{"compound": "gas-phase ligand exchange Rh(acac)(cod) + AlH(CH3)2 → RhH(cod) + Al(acac)(CH3)2", "system": "acac: acetylacetonate, cod: 1,5-cyclooctadiene", "method": "ωB97X-D3(BJ)", "r_Rh–H (new bond in product 1) [Å]": 1.59, "Rh–H Mayer bond order in the first product (new bond)": 0.89, "Hirshfeld stockholder charge on the first product's rhodium atom [e]": 0.26, "r(Al–O) for the bond formed in the second product [Å]": 1.85, "Mayer bond order (MBO) of the newly formed Al–O bond in the second product": 1.34, "Hirshfeld charge of the aluminum atom in the second product [e]": 0.50}
{"compound": "sapphire (Al2O3)", "system": "Ca_Al–La_Al center, charge 0, spin 1/2, about C1 symmetry, nucleus: Al with 6 O at 1.86 to 1.99 Å, 1.86 Å from the atom with the most spin", "method": "DD-PBE0 on HSE06 geometries", "site spin magnetisation (Voronoi-cell integration) [electrons]": -0.006}
{"compound": "zinc-blende AlP", "space_group": "F-43m", "system": "I on P's site", "method": "HSE06", "remark": "a charge may not be stable", "ε(2+/+) − Ev [eV]": 1.90, "Ec − ε(2+/+) [eV]": 0.38, "ε(+/0) − Ev [eV]": 2.11, "Ec − ε(+/0) [eV]": 0.17}
{"compound": "4H-CSi", "system": "As_Si–Be_Si center, 4H polytype, charge 0, spin 1/2, on the hexagonal site of Si and the quasi-cubic site of Si, about C1 symmetry, nucleus: C with 4 Si at 1.89 to 1.90 Å, 2.96 Å from the atom with the most spin", "method": "r2SCAN on HSE06 geometries", "remark": "in a test radical the isotropic part was over 25% off the all-electron value", "isotropic HFCC for ¹³C [MHz]": 16.3, "anisotropic ¹³C HFC A_aniso (A∥ = A_iso + 2A_aniso) [MHz]": 7.27}
{"compound": "amorphous gallium-zinc oxide (1:2 Ga:Zn)", "system": "Zn atom (bonded to 4 O; 3.36 Å from the defect) (the lower in coupling of 2 such) at an O vacancy holding one H (charge +1; as H on metal; the missing O was bonded to 1 Ga and 3 Zn; nearest metals Ga at 1.7 Å, Zn at 2.2 Å, Zn at 2.3 Å, Zn at 2.6 Å and Zn at 3.4 Å)", "method": "r²SCAN", "remark": "such values missed their lab check; a learned potential made the glass", "⁶⁷Zn quadrupolar coupling constant C_Q [MHz]": -14.1, "electric field gradient asymmetry parameter": 0.26}
{"compound": "Cu2O", "space_group": "Pn-3m", "system": "Cl_O defect, μ_tot(q = 0) = 1 μB, μ_tot(q = -1) = 0 μB, q = -1 in a metastable atomic configuration", "method": "HSE06", "remark": "it has rearranged away from the named sites; one charge is never the lowest (negative U); such barriers missed their lab check, and real ones can be far lower", "classical thermal barrier for electron capture from the 1D configuration-coordinate model, starting charge state 0 [eV]": 0.18, "Marcus-theory energy barrier to electron capture, initial charge 0 [eV]": 0.11, "ΔEb for h⁺ capture (Marcus), initial charge state -1 [eV]": 1.45}
{"compound": "GaN(10-10) surface with one NH2 bonded to each topmost Ga atom and one H to each topmost N atom", "system": "reaction N-Ga(NMe2)2* + NH3 → N-Ga(NH2)(NMe2)* + HNMe2 (co-reactant's ligand exchange; following N-H* + Ga(NMe2)3 → N-Ga(NMe2)2* + HNMe2; the grafted Ga is bonded to one NH and one NH2 of the surface), slab area 0.99 nm² per cell", "method": "transition-state theory on r2SCAN+rVV10", "remark": "this method missed its lab check on barriers; a higher saddle may lie on the way; the products lie above the transition state", "log10 of the reaction rate per free site (s⁻¹) from the gas phase at 1 Torr and 100 °C": 1.1, "log10 of the reaction rate per free site (s⁻¹) from the gas phase at 1 Torr and 200 °C": 1.3, "log10 of the reaction rate per free site (s⁻¹) from the gas phase at 1 Torr and 300 °C": 1.4, "log10 of the reaction rate per free site (s⁻¹) from the gas phase at 1 Torr and 400 °C": 1.6, "log10(kf/s⁻¹) at 100 °C starting from the adsorbed pre-reaction complex": 2.9, "log10(kf/s⁻¹) at 200 °C starting from the adsorbed pre-reaction complex": 4.9}
{"compound": "wurtzite GaN with Mg on 16.7% of the cation sites and Hf on 16.7% of the cation sites", "system": "(0001) film at 0% biaxial strain, one quasi-random Ga32Mg8Hf8N48 cell, uniform polarization reversal through the layered hexagonal structure", "method": "LDA", "remark": "not checked against measurements", "energy barrier for polarization reversal [meV per formula unit]": 338.5, "energy of the switched state relative to the initial state, with the dopant sites unchanged [meV per formula unit]": -1.7, "ferroelectric polarization Ps along c, half of the total reversal 2P_s [μC/cm2]": 122.7}
{"compound": "gas-phase abstraction Rh(Me-amd)(CO)2 + Br → Rh(CH3NC(CH2)NCH3)(CO)2 + HBr", "system": "Me-amd: N,N'-dimethylacetamidinate", "method": "transition-state theory with Eckart tunneling on ωB97M-V//ωB97X-D3(BJ)", "remark": "not checked against measurements; the pair may be trapped as a complex", "log10 of the per-collision reaction probability at 100 °C in the high-pressure limit": -9.9, "log10 of the per-collision reaction probability at 200 °C in the high-pressure limit": -8.4, "log10 of the per-collision reaction probability at 300 °C in the high-pressure limit": -7.4, "log10 of the per-collision reaction probability at 400 °C in the high-pressure limit": -6.7}
{"compound": "gas-phase abstraction reaction of WO2Cl2 with GeH3 to give WO2Cl and GeH3Cl", "method": "r2SCAN-D4//ωB97X-D3(BJ)", "remark": "the same calculation in ωB97M-V missed its lab check on transition metals' reaction enthalpies; strong spin-orbit coupling is left out", "ΔH of reaction at 298 K [kJ mol⁻¹]": 52.7}
{"compound": "complex formation in water (C6H12NO4⁻ + [Ga(H2O)6]³⁺ ⇌ [Ga(C6H12NO4)(H2O)2]²⁺ + 4 H2O)", "system": "ligand, in any protonation state: bicinate", "method": "LC-ωPBE-D3(BJ)/SMD//B3LYP-D4 with no outer waters", "remark": "the same calculation in ωB97M-V/SMD missed its lab check; the method's mean absolute error on like measurements is 10.4 log units", "log stability constant (log₁₀ K) at 25 °C": 27.5}
{"compound": "aqueous-phase scission of the silicon–germanium bond in Si(GeH3)(OH)2-GeH3 (a molecular model for SiGe) by the HF2⁻ ion", "system": "+1 explicit H2O, [etchant] = 1 M, associative route", "method": "PBE0-D3(BJ)/SMD//B3LYP-D4", "remark": "this method missed its lab check; with so few waters the barrier may be far off; ωB97M-V's barriers for Ge and SiGe are far above those from measured etch rates", "largest free energy barrier at 25 °C measured from the reactants or any preceding minimum [kJ mol⁻¹]": 51.6, "log10(k_Eyring/s⁻¹) per bond at 25 °C with 1 mol/L etchant": 3.8}
{"compound": "near-interface V_Ge for HfO2/SiO2 on Si0.75Ge0.25(001) with the in-plane lattice constant of Si", "system": "depth 4.5 Å into Si0.75Ge0.25 from interface 4 (bottom Si0.75Ge0.25(001)/SiO2 interface), bonded to 1 Ge and 3 Si", "method": "TASK", "remark": "one site in one model; a nearby site is lower; a lower state of another sort isn't counted; not converged with the cell's size; the same calculation in HSE06 missed its lab check", "(0/-1) charge transition level above the VBM of Si0.75Ge0.25 [eV]": 0.37, "(-1/-2) charge transition level above the VBM of Si0.75Ge0.25 [eV]": 0.49}
{"compound": "intermediate in the aqueous cleavage of the W-O bond of WO2(OH)-OWO2OH (a cluster model of WO3) by NH2OH (by its O)", "system": "3 further explicit waters, etchant at 1 mol/L, a path on which the metal first binds the new group; at this point: with the bond whole and a new group other than water on the metal", "method": "B3LYP-D4/C-PCM", "W–O distance to the leaving group [Å]": 1.922}
{"compound": "reaction Mo((CH3)3CN)2(N(CH3)2)2* + H* → Mo((CH3)3CN)2(N(CH3)2)* + HN(CH3)2* on Si-terminated Mo3Si(110)", "method": "r2SCAN+rVV10//rev-vdW-DF2", "remark": "the same calculation in rev-vdW-DF2 missed its lab check; a lower path, on which other bonds change too, may exist", "ETS − EIS, with the reactants adsorbed separately as the initial state [eV]": 1.41}
{"compound": "amorphous 1:4:1 indium-gallium-zinc oxide", "system": "O atom (bonded to 1 In and 2 Ga; 3.92 Å from the defect) at an O vacancy holding one H (charge +1; as H on metal; the missing O was bonded to 1 In and 3 Ga; nearest metals Ga at 1.9 Å, Ga at 2.1 Å, Ga at 2.5 Å, In at 2.5 Å and Ga at 3.2 Å)", "method": "r²SCAN", "remark": "such values missed their lab check; a learned potential made the glass", "C_Q (e²qQ/h) of ¹⁷O [MHz]": 4.08, "electric field gradient asymmetry parameter": 0.75}
{"compound": "indium diffusion along the CSL heterointerface of Rh(111) and O-terminated low-quartz SiO2(0001)", "system": "13:4 heterointerface supercell, azimuthal angle 13.9°, misfit strain of -1.5% and -1.5% accommodated in SiO2", "method": "PBEsol", "remark": "the same calculation in r2SCAN missed its lab check; an idealized interface; metastable, as the host can rebuild around the defect; may depend on the cell's width", "activation energy for migration of the In interstitial or interstitialcy along [-101] [eV]": 1.49, "activation energy for migration of the In interstitial or interstitialcy along [1-21] [eV]": 1.49}
{"compound": "monoclinic HfO2", "space_group": "P21/c", "system": "In_Hf–Sc_Hf center, charge -1, spin 1/2, about C1 symmetry, nucleus: Sc with 7 O at 2.09 to 2.26 Å, part of the defect, 2.1 Å from the atom with the most spin", "method": "DD-PBE0 on HSE06 geometries", "remark": "a lower, rearranged state exists", "site spin magnetisation (Voronoi-cell integration) [electrons]": -0.013}
{"compound": "phosphosilicate glass (P/Si molar ratio 0.125, simulated as Si32P4O74)", "system": "reaction P=O + HCl → P(Cl)-OH of one molecule with one P=O bond, at one 1.45 Å bond picked for a low transition state and for a low product, with the attacked P bonded to 4 O, and the double bond's O to 1 P, in the product", "method": "r2SCAN+rVV10", "remark": "the glass is a bond-switching model", "net charge on the attacked P by Bader partitioning [e]": 3.60, "Bader atomic charge of O in the double bond [e]": -1.41, "partial charge (Bader) on the molecule's Cl [e]": -0.60, "Bader charge q(H) of the transferred atom [e]": 0.68}
{"compound": "cyclo[C(CH2CH3)(SiI)CHCHCHCH]* → (EtCp)* + SiI* on the Ni/Si-terminated NiSi(010) surface (axes b < a < c)", "method": "harmonic transition-state theory on rev-vdW-DF2", "remark": "this method missed its lab check on barriers", "log10 of the forward rate constant in s⁻¹ at 200 °C": 2.1, "log10 of the forward rate constant in s⁻¹ at 300 °C": 4.3, "log10 of the forward rate constant in s⁻¹ at 400 °C": 5.8, "log10(k_rev/s⁻¹) at 300 °C, per site at unit coverages": 0.8}
{"compound": "hydroxylated β-Ga2O3(010), with 5.8 terminal OH and 5.8 bridging OH per nm²", "system": "C atom (in CH4GaO; bonded to 3 H and Ga) of the adsorbed product of the step O-GaMe2* + H2O → O-GaMe(OH)* + CH4 (earlier: GaMe3 binds at O-H and loses Me as CH4), coverage 0.73 per nm²", "method": "r2SCAN ΔSCF on r2SCAN+rVV10 geometries", "remark": "not checked against measurements; the product may have lower forms", "C 1s BE shift relative to C coordinated to 3 H and one Ga in trimethylgallium (TMG) vapor [eV]": -0.13, "initial-state effect on the C 1s BE shift relative to the C atom bonded to 3 H and Ga in GaMe3 vapor [eV]": 0.80, "final-state relaxation contribution to the C 1s BE shift with respect to the C atom bonded to 3 H and Ga in the gas-phase TMG molecule [eV]": -0.93}
{"compound": "amorphous gallium-zinc oxide (1:1 Ga:Zn)", "system": "Zn atom (bonded to 6 O; to 5 O without the defect; 2.46 Å from the defect) at interstitial H (charge -1; as a hydroxyl; nearest metals Zn at 2.2 Å, Zn at 2.5 Å, Ga at 2.7 Å, Ga at 2.8 Å and Ga at 3.0 Å)", "method": "r²SCAN", "remark": "not checked against measurements; a learned potential made the glass; metals trap two of the electrons; without the cell's charged background, about 0.2 eV higher per unit of positive charge; with the core hole its sign may differ", "initial-state Zn 1s core-level binding energy shift relative to the Zn average in the defect-free film [eV]": -0.60, "initial-state contribution to the Zn 1s binding energy shift, referenced to the same atom with no defect present [eV]": -0.63}
{"compound": "freestanding (100)-oriented Hf0.5Zr0.5O2 thin film 6 cation layers thick, cut from the ferroelectric orthorhombic Pca2_1 phase", "system": "polar axis c, Hf and Zr in alternate planes, 1×2 cell, bare, doped with 1 Ta for Hf and 1 N for O per 51 Å² cell, dopants in the second cation layer at the face with the lower vacuum level before doping", "method": "LDA on r2SCAN+rVV10 geometries", "remark": "not checked against measurements; the doped film is only metastable", "incorporation energy of Ta from monoclinic TaON, with monoclinic HfO2 as by-product [eV per Ta]": 0.491, "change with doping in E_vac(high) − E_vac(low), with high and low denoting the faces as ranked before doping [eV]": 0.07}
{"compound": "HF-mediated Si–Ge bond scission in the SiGe model cluster Si(GeH3)(OH)2-GeH3 in water", "system": "plus 6 explicit H2O, etchant conc. 1 M, proceeding associatively", "method": "r2SCAN-D4/SMD//B3LYP-D4", "remark": "this method missed its lab check; ωB97M-V's barriers for Ge and SiGe are far above those from measured etch rates", "largest free energy barrier at 25 °C measured from the reactants or any preceding minimum [kJ mol⁻¹]": 48.5, "log10(k_Eyring/s⁻¹) per bond at 25 °C with 1 mol/L etchant": 4.3}
{"compound": "α-cristobalite SiO2(101) with 4.9 single silanols per nm²", "system": "band of the Si-O stretch of OH bonded to Si (mixed with the bend of OH bonded to Si; motion of the slab's own bonds; one mode per cell) at the reacting site after the step O-HfCl3* + H → O-HfCl2* + HCl (earlier: HfCl4 binds at O-H and loses Cl as HCl), 1.6 nm² cell", "method": "r2SCAN+rVV10", "remark": "such values missed their lab check in r2SCAN+rVV10; the product may have lower forms; less sure, as it couples to atoms that were held", "wave number (harmonic) [cm-1]": 885, "harmonic wavenumber after deuteration (H → D) [cm-1]": 897}
{"compound": "the reaction Ir(CH2CHCH2)(CO)3* → Ir(CH2CCH2)(CO)3* + H* on Ir(211) precovered with 7.7 O per nm²", "system": "1.82 nm² cell", "method": "harmonic transition-state theory on r2SCAN+rVV10//rev-vdW-DF2", "remark": "the same calculation in rev-vdW-DF2 missed its lab check on clean surfaces' barriers; an adsorbed state may be short-lived; it may split as it lands; the barrier may be too high, as the path starts above the reactants' lowest state; may be too fast, as any rise to the separated fragments isn't counted", "log10 of the forward rate constant in s⁻¹ at 200 °C": 6.8, "log10 of the forward rate constant in s⁻¹ at 300 °C": 7.8, "log10 of the forward rate constant in s⁻¹ at 400 °C": 8.6}
{"compound": "rutile TiO2 codoped with 4 Zn_Ti and 8 Sb_Ti per 12 f.u.", "system": "lowest-energy configuration found, relaxed to zero stress, space group P42/mnm", "method": "r2SCAN+rVV10", "remark": "not checked against measurements", "effective co-ordination number of zinc": 6, "greatest distance of any Zn atom from its ideal site [Å]": 0.00, "greatest distance of any O atom from its ideal site [Å]": 0.06}
{"compound": "gaseous VBr", "system": "name: vanadium monobromide", "method": "binary-encounter-Bethe (BEB) theory on Hartree-Fock orbitals with an ωB97M-V threshold", "remark": "not checked against measurements; its ionization threshold is unsure", "⟨σ_ion v⟩ for Maxwellian electrons at kT_e = 2 eV [m³/s]": 1.1e-15, "⟨σ_ion v⟩ for Maxwellian electrons at kT_e = 3 eV [m³/s]": 6.1e-15, "⟨σ_ion v⟩ for Maxwellian electrons at kT_e = 5 eV [m³/s]": 2.7e-14, "⟨σ_ion v⟩ for Maxwellian electrons at kT_e = 10 eV [m³/s]": 1e-13}
{"compound": "β-Si3N4(10-10) termination carrying 4.5 NH2 + 4.5 NH per nm²", "system": "O atom (bonded to N and Si of the surface) of adsorbed atomic O, adsorbate coverage of 0.76 per nm²", "method": "r2SCAN ΔSCF on r2SCAN+rVV10 geometries", "remark": "not checked against measurements; at best metastable, as a reacted form is lower; a bond of the surface opens; less sure, as electrons probably drifted into a level that the hole pulls down", "EB(O 1s) − EB(O 1s of O bonded to 2 H in gas-phase H2O) [eV]": -3.47, "final-state contribution to the O 1s core-level shift relative to O bonded to 2 H in gas-phase H2O [eV]": -3.64}
{"compound": "wurtzite ZnO with Ca on 25% of the cation sites", "system": "(0001) film at -2% biaxial strain, one quasi-random Zn36Ca12O48 cell, uniform polarization reversal through the layered hexagonal structure", "method": "PBEsol", "remark": "not checked against measurements", "energy barrier for polarization reversal [meV per formula unit]": 221.0, "energy of the switched state relative to the initial state, with the dopant sites unchanged [meV per formula unit]": 5.1, "ferroelectric polarization Ps along c, half of the total reversal 2P_s [μC/cm2]": 82.0}
{"compound": "amorphous 2:3:1 indium-gallium-zinc oxide", "system": "O atom (bonded to 2 In and 1 Ga; 3.96 Å from the defect) at an O vacancy holding one H (charge +1; as H on metal; the missing O was bonded to 1 In and 2 Ga; nearest metals Ga at 1.8 Å, In at 1.9 Å, Ga at 2.8 Å, Ga at 3.3 Å and Ga at 3.4 Å)", "method": "LAK on r2SCAN geometries", "remark": "such values missed their lab check; a learned potential made the glass", "C_Q (e²qQ/h) of ¹⁷O [MHz]": 4.66}
{"compound": "SiHI2 adsorbed on Si-terminated IrSi(011) (b < a < c) precovered with 5.1 F nm⁻²", "system": "cell cross-section 1.57 nm^2", "method": "optB88-vdW//rev-vdW-DF2", "remark": "the same calculation in rev-vdW-DF2 missed its lab check on clean surfaces", "formation energy taking HI(g), SiH4(g) and H2(g) as reference states [eV]": -3.31}